Calculated properties

With r²SCAN on HSE06 geometries, we obtain for a C dopant on a N site (CN) in wurtzite aluminium nitride in P63mc (charge +1, spin 1, about C1 symmetry, nucleus: Al with 3 N at 1.85 Å and 1 C at 2.15 Å, 2.15 Å from the atom with the most spin) a quadrupole coupling eQVzz/h of ²⁷Al of 17.0 MHz and a net spin on the atom (in its Voronoi cell) of 0.067 electrons.